Calculated properties

Compound  Symmetry  System  Method  Vacuum work function [eV]
SrRuP  P4/nmm, No. 129  (100) slab, slab thickness = 4.0 Å  DFT (r2SCAN)  3.69
MgGa3  Pm-3m  (111) surface, 4.8 Å film  DFT-PBEsol  3.95
Pd3Te2  -  (010)-oriented slab, thickness of about 11 Å, with substitution of the outermost Te by Se  hybrid DFT (HSE06)  5.02
IrIn2  Fm-3m, No. 225  (110) slab, slab thickness = 6.7 Å  DFT (LDA)  4.66